DFT results

IrBaSi (space group P4/nmm, no. 129)
functional: GGA-PBEsol
remark: the magnetic order is undecided
maximum local magnetic moment: 0.03 Bohr magnetons
magnetization: 0.03 T
magnitude of the spin polarization at the Fermi level: 32 %

In<sub>2</sub>Zn<sub>3</sub>F<sub>8</sub> (space group C2/m, no. 12)
functional: r2SCAN+rVV10
B<sub>0</sub>: 23 GPa

CrNbO4 (space group I41md)
functional: r²SCAN
ΔE<sub>f</sub>: -2.71 eV per atom

La2Lu3YMoSb2 (space group Amm2)
functional: r²SCAN
shear modulus μ: 38 GPa
modulus of elasticity in tension: 94 GPa

(120) V<sub>7</sub>TiGd<sub>7</sub>SiO<sub>32</sub> surface (space group Fmm2, no. 42)
functional: r²SCAN
surface energy σ: 0.87 J/m²

PaLi<sub>2</sub>Br<sub>6</sub> (space group P-31m, no. 162)
functional: r2SCAN+rVV10
crystallographic density D<sub>x</sub>: 4.77 g/cc
formation energy ΔE<sub>cp</sub> relative to the most competing phases: 22 meV atom⁻¹
cohesion energy: 3.81 eV per atom

(010) BeCaI<sub>4</sub> surface (space group P2<sub>1</sub>/c, no. 14)
functional: r2SCAN+rVV10
surface energy σ: 0.17 J/m²

Ni<sub>2</sub>Zr<sub>5</sub>Sb (space group I4/mcm, no. 140)
functional: r²SCAN
maximum local magnetic moment: 0.47 Bohr magnetons
magnetization: 0.00 T
magnitude of the spin polarization at the Fermi level: 0.00 %
energy by which FM order is favored over the best competing order: -6 meV per magnetic atom

Co<sub>4</sub>Mo<sub>3</sub>NbSi<sub>4</sub> (space group C2, no. 5), nonmagnetic calculation
functional: r²SCAN
mean atomic volume: 12.2 Å^3/atom

Mn<sub>2</sub>LaGe<sub>2</sub> (space group I4/mmm, no. 139)
functional: r²SCAN
shear modulus μ: 56 GPa
modulus of elasticity in tension: 137 GPa

LiAuSc6I12 (space group R-3), (10-10) surface
functional: r2SCAN+rVV10
surface energy σ: 0.27 J/m²

CuBe2AlO4 (space group P-3m1)
functional: TASK
calculated energy gap: 3.15 eV

CuPd<sub>2</sub>As<sub>6</sub> (space group Pca2<sub>1</sub>, no. 29)
functional: r²SCAN
net magnetic moment μ: 0.00 μB per atom

Ag2(AsF6)F (space group Fd-3m)
functional: HSE
calculated E<sub>g</sub>^dir: 3.00 eV

PbPd7BrF15 (space group R3)
functional: r2SCAN0
mean atomic volume: 13.8 Å^3/atom

gallium vanadate (GaVO<sub>4</sub>) (space group I-43d, no. 220)
functional: r²SCAN
ΔE<sub>f</sub>: -2.29 eV per atom